Computed values

| Crystal | Case | Functional | Remark | RA_↑ [fΩ m²] | Spin-down specific resistance [fΩ m²] |
|---|---|---|---|---|---|
| Co at the Σ9 (114)[1-10] symmetric tilt boundary in face-centred cubic Ir | substituting for Ir, 3.19 solute atoms per nm² | PBEsol + Landauer transport | the same calculation in r2SCAN missed its lab check on pure metals' clean boundaries; a lower structure may exist; the functionals differ widely on the added resistance; what a magnetic solute adds depends strongly on the functional; may not be converged | 1.12 | 1.13 |
| Σ27 (115)[1-10] symmetric tilt GB in fcc Cu containing Mn | substituting for Cu, 1.0 solute atoms per nm² | LDA + Landauer transport | the same calculation in r2SCAN missed its lab check on pure metals' clean boundaries; may depend on the cell's size; what a magnetic solute adds depends strongly on the functional; may not be converged; the boundary changed form in its last relaxation | 0.249 | 0.404 |